Calculated properties

formula, symmetry, system, theory, remark, result
tetragonal MgTl2CdF6, P4/mmm, -, hybrid DFT (HSE06), -, effective mass of electrons 0.47 mₑ
tetragonal RuPtAl2, P4/mmm, P4/mmm order with 67% unlike pairs, DFT (r2SCAN), -, atomic volume 13.6 Å³ per atom
monoclinic NpSi, P2_1/m, +1.5% biaxial strain in the (100) plane, DFT-PBEsol, doubtful: this method may have relaxed the cell to another structure than the given one, d_max from Np to its first coordination shell 3.058 Å
monoclinic FeCo3Si2, Cm, Cm order with 53% unlike pairs, PBEsol+DMFT, -, largest local d moment surviving at long times in the paramagnet 1.006 Bohr magnetons; maximum short-time (τ = 0) d-shell moment 1.749 Bohr magnetons; quasiparticle mass enhancement factor m*/m_b 2.242
Y8Te3, C2/m, -, BEEF-vdW, -, electronic DOS in a window of about ±0.4 eV centered on the Fermi energy 1.096 states/eV per atom
CaAg2S2, P-3m1, at 20 GPa, TASK, -, calculated band gap 2.19 eV
tetragonal BeZnTe2, P-4m2, -0.75% biaxial strain in the (001) plane, DFT-PBEsol, -, lattice strain perpendicular to the (001) planes 0.724 %
Zn2SnSiP4, I-4, -, rVV10+U, -, calculated band gap 1.20 eV
tetragonal Cr2NiZn, P4/mmm, -, HSE03, -, calculated band gap 0.00 eV
UCdO4, R-3m, +4.5% biaxial strain in the (0001) plane, hybrid DFT (HSE06), doubtful, effective mass of electrons 3.65 mₑ
MgHf2Pt4Zn, R-3m, -, optB88-vdW, -, E_form -0.97 eV per atom
Mn3Cu, Pmmn, -1.5% uniaxial strain along [001], DFT-PBEsol, doubtful, atomic volume 10.6 Å³ per atom
monoclinic iridium monosilicide (IrSi), P2_1/c, -2.4% biaxial strain in the (001) plane, DFT (r2SCAN), -, electronic DOS in a window of about ±0.2 eV centered on the Fermi energy 0.119 states/eV per atom; ΔE vs. the undeformed cell 20.47 meV atom⁻¹; average in-plane stress (tensile positive) -9.969 GPa
orthorhombic Co6Al5Si, Cmmm, -, hybrid DFT (HSE06), -, calculated band gap 0.00 eV
orthorhombic K2Au2HfTe4, C222, -, LAK, -, E_form -0.72 eV per atom
monoclinic Ba4PbSeI2, P2/m, -, hybrid DFT (HSE06), -, calculated band gap 0.24 eV